Calculated properties

Within optB88-vdW//rev-vdW-DF2, the reaction Ti(NH)F2* → TiNF2* + H* on N/Ti-terminated TiN(100) (remark: the same calculation in rev-vdW-DF2 missed its lab check) is found to have an activation barrier from the adsorbed reactant of 1.24 eV.